Formula  System  Method  Remark  Bader atomic charge q(O) in the electronic ground state [e]  Q_Bader of O (final state, incl. core-hole charge) [e]  Change in adsorbate Bader electron population from the ground state to the core-hole state (overestimates electron transfer)
α-cristobalite SiO₂(101) slab terminated by 2.4 Me3SiO and 2.4 OH groups per nm² of surface  O atom (in C3H6O2; bonded to H and C) of reacted EtCOOH (turned into C4H9O2 (with CH3 from the slab, on Si)), adsorption density 0.61 nm⁻²  r²SCAN on r²SCAN+rVV10 geometries  one of several forms of this termination; other products may be lower  -1.18  -0.71  0.26